Computed values

alpha-cobalt pyrophosphate by r²SCAN+U => volumetric mass density 3.98 g/cm^3, signed distance to the hull of all other phases (positive above) -14 meV/atom
CaNi3 (#166), (10-11) slab by DFT (r2SCAN) => vacuum work function 2.87 eV
Mn2AlGe (#107) by DFT (r2SCAN) => volumetric mass density 5.60 g/cm^3, signed distance to the hull of all other phases (positive above) 119 meV/atom, cohesive energy 3.60 eV/atom, Fermi-level density of states 0.28 per eV per atom
SnGeSe2 (#26) by AFQMC on cohesion (with the RPA's size correction) => AFQMC cohesive energy 3.495 eV/atom, proportion of the cohesion energy arising from correlation effects 57 %
RhPdP (#129) by DFT (r2SCAN) => ΔEf -0.68 eV/atom
ZrCu2P2 (#164) by DFT (r2SCAN) => volumetric mass density 6.04 g/cm^3, signed distance to the hull of all other phases (positive above) -79 meV/atom, cohesive energy 4.83 eV/atom, Fermi-level density of states 0.11 per eV per atom
chalcopyrite AgGaSe2 (I-42d) by DFT (r2SCAN) => bulk modulus K 57 GPa; vs experimental value: bulk modulus 54.8 GPa (chalcopyrite)
ErPdGa5 (#123) by DFT (r2SCAN) => shear modulus 40 GPa, Young modulus 105.3 GPa
ScHf4TaGe4 (P4/m) by DFT (r2SCAN) => shear modulus 90 GPa, Young modulus 222 GPa
hcp Mn (P63/mmc), no spin by DFT (r2SCAN) => volumetric mass density 8.76 g/cm^3, cohesive energy 2.69 eV/atom, Fermi-level density of states 1.205 per eV per atom; vs experimental value: Mn (I-43m): cohesive energy 68 kcal/mol (298 K); Mn (α, body-centered cubic, I-43m): density 7.44 g/cm³
Y2Cu2O5 (Pna21) by hybrid DFT (HSE06) => computed smallest direct band-gap energy Eg,dir 3.63 eV, volumetric mass density 5.43 g/cm^3, signed distance to the hull of all other phases (positive above) 3 meV/atom
Ti2CdC (P63/mmc) by DFT (r2SCAN) => volumetric mass density 6.13 g/cm^3, signed distance to the hull of all other phases (positive above) 14 meV/atom, cohesive energy 5.14 eV/atom, Fermi-level density of states 0.46 per eV per atom